Calculated properties

- F_O defect in amorphous InGaZnO4 with a low mass density of 5.53 g cm⁻³, averaged over sites: r2SCAN (remark: a learned potential made the glass; not checked against measurements; some of the neutral vacancies are shallow in r2SCAN, and may ionise in a larger cell) Fermi level, counted upwards from the conduction band minimum, at which the ion takes two electrons and parts into a neutral O vacancy and a distant ion (charge +1) 0.57 eV